{"compound": "hexagonal TaNbC2", "space_group": "#187", "method": "PW91", "density of states within about 0.4 eV of the Fermi level [states/eV per atom]": 0.418}
{"compound": "tetragonal Co2HfSi2", "space_group": "#139", "method": "DFT-LDA", "density of states within about 0.4 eV of the Fermi level [states/eV per atom]": 0.554}
{"compound": "monoclinic GaAl", "space_group": "#6", "method": "GGA-PBE", "density of states within about 0.4 eV of the Fermi level [states/eV per atom]": 0.363}
{"compound": "triclinic HfWO4", "space_group": "#2", "method": "DFT-LDA", "density of states within about 0.4 eV of the Fermi level [states/eV per atom]": 0.465}
{"compound": "C40 NbSi2", "method": "DFT-LDA", "density of states within about 0.4 eV of the Fermi level [states/eV per atom]": 0.320}
{"compound": "hexagonal TaNbN2", "space_group": "#174", "method": "GGA-PBEsol", "density of states within about 0.4 eV of the Fermi level [states/eV per atom]": 0.119}
{"compound": "B6N3AsP2", "space_group": "Cm", "system": "Ge substituting for P (site 2 of 2), 1 in 4", "method": "GFN1-xTB (tight binding)", "density of states within about 0.4 eV of the Fermi level [states/eV per atom]": 0.056}
{"compound": "orthorhombic Ti3WAl8", "space_group": "#38", "method": "GGA-PBEsol", "density of states within about 0.4 eV of the Fermi level [states/eV per atom]": 0.521}
{"compound": "tetragonal CoCuAl2", "space_group": "#123", "system": "Zn substituting for Al (Zn_Al), 1 of 16 replaced", "method": "GGA-PBEsol", "remark": "doubtful: the cells may be in different spin or electronic states, so their differences needn't come from the stated change", "density of states within about 0.4 eV of the Fermi level [states/eV per atom]": 0.417, "spin polarisation near the Fermi level [%]": 1.65, "net spin moment of the cell [μB]": 2.777, "largest spin moment on one atom [μB]": 0.378}
{"compound": "Li2AgIn", "space_group": "F-43m", "method": "GGA-PBEsol", "density of states within about 0.4 eV of the Fermi level [states/eV per atom]": 0.331}
{"compound": "Co9Ag2Cu", "space_group": "Pm", "method": "GGA-PBE", "density of states within about 0.4 eV of the Fermi level [states/eV per atom]": 0.966, "spin polarisation near the Fermi level [%]": -63.20, "largest spin moment on one atom [μB]": 1.637}
{"compound": "monoclinic Hf3Zr2N5", "space_group": "#12", "system": "O substituting for N (O_N) (site 3 of 3), O doping level: 20%", "method": "optB88-vdW", "density of states within about 0.4 eV of the Fermi level [states/eV per atom]": 0.334}
{"compound": "PdSn4", "space_group": "Ccce", "method": "r²SCAN", "remark": "doubtful", "density of states within about 0.4 eV of the Fermi level [states/eV per atom]": 0.411}
{"compound": "trigonal Ta2W2MoN5", "space_group": "#156", "system": "neutral Ta vacancy (V_Ta) (site 1 of 2), cell size N_atoms = 40", "method": "GGA-PBEsol", "density of states within about 0.4 eV of the Fermi level [states/eV per atom]": 0.409}
{"compound": "triclinic Li2VMoO4", "space_group": "#2", "method": "r²SCAN", "density of states within about 0.4 eV of the Fermi level [states/eV per atom]": 0.397}
{"compound": "orthorhombic HFeSe2", "space_group": "#58", "system": "+0.8% biaxial strain in the (001) plane, indexed on the ordered cell", "method": "GGA-PBEsol", "remark": "doubtful: the average over energy may be far from the value at the Fermi level itself, and can even change the other way", "density of states within about 0.4 eV of the Fermi level [states/eV per atom]": 0.610, "spin polarisation near the Fermi level [%]": -10.38}